Formula & System & Functional & Remark & Log10 of the net rate per site in s⁻¹, ignoring competing reactions (150 °C) & Log10 of the net rate per site in s⁻¹, ignoring competing reactions (250 °C) & Log10 of the net rate per site in s⁻¹, ignoring competing reactions (350 °C) \\
\hline
bare (110) face of tungsten & reaction Mo(cht)(CO)3 → Mo(cht)(CO)2* + CO* (Mo(cht)(CO)3 = tricarbonyl(cycloheptatriene)molybdenum) at a full inhibitor layer of 3-hexyne (bound by hexyne → C6H9* + ½ H2; 3.4 per nm²), lateral cell area 1.48 nm², under 10 Pa of gas & transition-state theory on optB88-vdW//r2SCAN+rVV10 & not checked against measurements; a product has no bond to the surface, and might desorb; an unconfirmed saddle; the product can fall back, so it assumes a further step that takes 1 s; with estimated vibrations & -26.8 & -25.2 & -24.1 \\